DFT (LDA) gives Ca-Ta codoped zincblende GaN with 4.17% and 2.08% of the cations replaced, respectively (zero stress, one Ga₄₅Ca₂TaN₄₈ special quasirandom structure (SQS)) (remark: not checked against measurements) a relative energy with respect to the wurtzite phase of 27.2 meV per formula unit.